DFT results

Formula, Symmetry, System, Theory, Remark, Result
Mg2LaSbO6, #146, -, SevenNet-0 (machine-learned potential), -, min. optical phonon freq. at Γ (imag. as negative) 122.0 cm⁻¹
NbAs, I41md, -2.25% uniaxial strain along [110], r²SCAN, -, elastic strain energy 9.634 meV per atom; stress along the uniaxial loading direction (positive for tension) -7.764 GPa
Nb3Ru5Ir4, #47, -, MS1, -, density of states within about 0.4 eV of the Fermi energy 0.780 states/eV per atom
CaNb2In4, #139, -, rev-vdW-DF2, -, density of states within about 0.2 eV of the Fermi energy 0.688 states/eV per atom
Ag2CuPO4, P1, -, GGA-PBEsol, -, hole effective mass mh* harmonically averaged over directions 2.345 m₀
MgPd2Zn, #225, -, DFT-LDA, -, average volume per atom 14.0 A^3/atom
MnFe4Co15, P4/mmm, -, GGA-PBEsol, -, average volume per atom 10.4 A^3/atom
InMnAu2, #225, same cell size and shape as MgMnAu2, PBEsol+DMFT, -, maximum dynamically screened moment of a d shell in the paramagnetic state 3.669 Bohr magnetons; max. instantaneous d moment 3.776 Bohr magnetons
AlB4N3As2, R3m, -, HSE, doubtful: it includes the strain energy of another functional's geometry, E_form -0.24 eV/atom
C10H16N2O3Te4, #15, -, SCAN+rVV10, -, hole effective mass mh* harmonically averaged over directions 3.810 m₀
NiGe (nickel germanide), #198, +2% [111] uniaxial strain, r²SCAN, -, elastic strain energy 2.183 meV per atom; stress along the uniaxial loading direction (positive for tension) 2.538 GPa
K2BaMnV2O8, #164, -, GGA-PBEsol, -, E_form -2.43 eV/atom
Hf2Co3Ni4, #12, -, PBEsol+SOC, -, net magnetization 0.33 μB/atom
Au2AgSn4, #166, -, OFR2, -, average volume per atom 23.5 A^3/atom
Mg3ZnTi2Si2O12, #1, -, AM05, doubtful: it includes the strain energy of another functional's geometry, E_form -2.66 eV/atom
K3TeO3F3, #146, -, SevenNet-l3i5 (machine-learned potential), -, min. optical phonon freq. at Γ (imag. as negative) 60.97 cm⁻¹